Simulation summary

* tetragonal Cs₂NiCl₅(1 0 0) surface (space group I4mm), 7.2 Å film: HSE06 hybrid DFT ionization energy 7.40 eV
* h-BN, 2D sheet, 2 layers: HSE06 hybrid DFT ionization energy 6.59 eV
* PbFCl-type PbFI, 2D sheet, 1 layer: r2SCAN+rVV10 ionization energy 6.86 eV
* monoclinic In₄AlP₂Sb₃(0 1 0) surface (space group Cm), 6.5 Å film: GGA-PBEsol ionization energy 4.91 eV